Computed values

[r2SCAN with spin–orbit coupling] C3HgKN3O3 (No. 62): r2SCAN+SOC band gap = 3.72 eV
[r²SCAN] full-Heusler Fe2HfSi: average Bader volume per Fe atom = 12.4 Å3, average Bader volume per Hf atom = 11.6 Å3, average Bader volume per Si atom = 13.7 Å3
[r2SCAN with spin–orbit coupling] ORb2Se2Si (No. 12): magnitude of the valence-band spin splitting = 0.00 meV, valence-band spin-splitting coefficient α = 0.00 eV Å, spin splitting of the conduction band = 0.00 meV, spin-splitting coefficient αCB = 0.00 eV Å
[r2SCAN+rVV10] SrSc2Te4 (Cmcm): energy above the convex hull = 33 meV per atom, crystal binding energy relative to isolated atoms = 4.50 eV per atom, theoretical density = 5.32 g/cm^3, formation enthalpy with spin-orbit coupling = -1.578 eV per atom
[r²SCAN] Ag4CaSr2Zn3 (No. 115): mean atomic volume = 23.8 Å³ per atom
[r²SCAN] CuPt6Sb (No. 123): Cu-site Vzz = -0.18 ×10²¹ V/m², (Vxx − Vyy)/Vzz at the Cu site = 0.00, magnitude of CQ(Cu) = 0.947 MHz, highest Cu NQR frequency = 0.474 MHz, Sb-site Vzz = 3.85 ×10²¹ V/m², (Vxx − Vyy)/Vzz at the Sb site = 0.00
[r2SCAN+rVV10] C9H14N2O2S (No. 2): average Bader charge of C = 0.40 e, average Bader charge of H = 0.11 e, average Bader charge of O = -1.20 e, average Bader charge of N = -1.31 e, average Bader charge of S = -0.05 e
[r²SCAN] Sc4Rh3Ir (I4/mmm): density of states at the Fermi level = 0.27 per eV per atom
[r²SCAN] AsN2Sr2 (No. 12): number of 4s electrons per arsenic atom in filled states = 1.8, centroid of the occupied As 4s PDOS (E_VBM = 0) = -9.40 eV, number of 4p electrons per arsenic atom in filled states = 4.9, centroid of the occupied As 4p PDOS (E_VBM = 0) = -1.28 eV, number of 2p electrons per nitrogen atom in filled states = 3.5, centroid of the occupied N 2p PDOS (E_VBM = 0) = -7.10 eV
[r²SCAN] FeGa2Ir2MgTi2 (No. 115): density of states at the Fermi level = 0.46 per eV per atom
[r2SCAN+U] V3O5F (P2/m): number of 3d electrons per vanadium atom in filled states = 3.0, centroid of the occupied V 3d PDOS (E_VBM = 0) = -3.31 eV, number of 2p electrons per oxygen atom in filled states = 4.9, centroid of the occupied O 2p PDOS (E_VBM = 0) = -4.28 eV, number of 2p electrons per fluorine atom in filled states = 5.6, centroid of the occupied F 2p PDOS (E_VBM = 0) = -5.82 eV
[r²SCAN] BaGeNi (No. 62): mean interband ε″ (800–2500 nm) = 30
[r²SCAN] PrNiGe (Pnma): real part of the dielectric constant at a wavelength of 633 nm = 4.9, imaginary part of the dielectric function at 633 nm = 15
[r²SCAN] BaCu2SnGe (P4/nmm): shortest Cu–Ge distance = 2.55 Å, shortest Cu–Sn distance = 2.74 Å, shortest Ba–Cu distance = 3.34 Å
[r2SCAN+rVV10] C19H11NO2 (No. 7): mean atomic volume = 9.7 Å³ per atom
[r²SCAN] Hf3Pd4Zn4 (No. 71): density of states at the Fermi level = 0.59 per eV per atom
[r²SCAN] AgAs3O8 (No. 12): inverse volume compressibility = 20.0 GPa
[r²SCAN] GaIr3Zn2 (No. 65): ε2^inter(3 eV) = 12, ε2^inter(5 eV) = 5.9
[r²SCAN] NbSi6Ti2 (No. 21): mean atomic volume = 14.2 Å³ per atom
[r²SCAN] Sc3Si8Zr (No. 25): CIELAB lightness = 78, CIE 1976 a* coordinate = 1, color parameter b* = 5, chroma (C*ab) = 5
[r²SCAN] HfPSbZr (No. 186): B0 = 124 GPa
[r2SCAN with spin–orbit coupling] O9PbUV2 (No. 14): magnitude of the valence-band spin splitting = 0.00 meV, valence-band spin-splitting coefficient α = 0.00 eV Å, spin splitting of the conduction band = 0.00 meV, spin-splitting coefficient αCB = 0.00 eV Å
[HSE] Ba2CrPaS6 (No. 14): calculated energy gap = 2.21 eV
[r²SCAN] Ir4MoTi5 (No. 123), Mössbauer hyperfine parameters of 193Ir: average Mössbauer isomer shift (IS) referenced to iridium metal = 1.33 mm/s